Simulation summary

InScSiS (space group P3m1, no. 156); r²SCAN+rVV10; formation energy: -0.76 eV/atom
L12 AuPd3 (space group Pm-3m, no. 221); PET-OMAD-S (machine-learned potential); volume: 15.1 Å³ per atom
CaTlF3 (space group Pm-3m, no. 221), lattice fixed to that of CsCaF3; LDA; minimum optical phonon frequency ω_min at the Γ point (imaginary modes negative): -69.58 1/cm
delta-HAlO2 (space group Pmn21, no. 31); PBE; low-frequency dielectric constant: 10.3